Simulation summary

According to r2SCAN + SOC, holes in the valence band of Ag6SbAsS6 (R3, rhombohedral) has a maximum power factor divided by relaxation time at room temperature of 3.4 ×10¹⁰ W/(m K² s), a maximum power factor divided by relaxation time at 600 K of 9.1 ×10¹⁰ W/(m K² s) and a maximum power factor divided by relaxation time at 900 K of 16 ×10¹⁰ W/(m K² s).
According to HSE06 + SOC, conduction electrons in cuprous oxide (Cu2O) (Fd-3m, cubic) has a maximum power factor divided by relaxation time at room temperature of 4.2 ×10¹⁰ W/(m K² s), a maximum power factor divided by relaxation time at 600 K of 12 ×10¹⁰ W/(m K² s) and a maximum power factor divided by relaxation time at 900 K of 21 ×10¹⁰ W/(m K² s).
According to HSE06 + SOC, holes in AlGeSe (R-3m) has a maximum power factor divided by relaxation time at room temperature with a Seebeck coefficient magnitude of at least 100 μV/K of 3.9 ×10¹⁰ W/(m K² s) and a maximum power factor divided by relaxation time at 600 K with a Seebeck coefficient magnitude of at least 100 μV/K of 12 ×10¹⁰ W/(m K² s).
At the HSE06 level, holes in the valence band of terbium oxysulfide (Tb2O2S) (P-3m1, trigonal) shows a maximum power factor divided by relaxation time at room temperature of 16 ×10¹⁰ W/(m K² s), a maximum power factor divided by relaxation time at 600 K of 33 ×10¹⁰ W/(m K² s) and a maximum power factor divided by relaxation time at 900 K of 47 ×10¹⁰ W/(m K² s).
According to r2SCAN + SOC, electrons in SrBAsO5 (P3121) has a maximum power factor divided by relaxation time at room temperature of 3.0 ×10¹⁰ W/(m K² s), a maximum power factor divided by relaxation time at 600 K of 8.1 ×10¹⁰ W/(m K² s) and a maximum power factor divided by relaxation time at 900 K of 14 ×10¹⁰ W/(m K² s).
At the HSE06 + SOC level, holes in SrCaMgAsP (Cmc21) shows a maximum power factor divided by relaxation time at room temperature with a Seebeck coefficient magnitude of at least 100 μV/K of 4.2 ×10¹⁰ W/(m K² s).
According to r2SCAN + SOC, conduction electrons in CaSn2O5 (P-1, triclinic) has a maximum power factor divided by relaxation time at room temperature of 2.4 ×10¹⁰ W/(m K² s), a maximum power factor divided by relaxation time at 600 K of 6.6 ×10¹⁰ W/(m K² s) and a maximum power factor divided by relaxation time at 900 K of 12 ×10¹⁰ W/(m K² s).
According to HSE06 + SOC, holes in the valence band of Cs2In3 (I4/mmm, tetragonal) has a maximum power factor divided by relaxation time at room temperature of 5.8 ×10¹⁰ W/(m K² s), a maximum power factor divided by relaxation time at 600 K of 11 ×10¹⁰ W/(m K² s) and a maximum power factor divided by relaxation time at 900 K of 17 ×10¹⁰ W/(m K² s).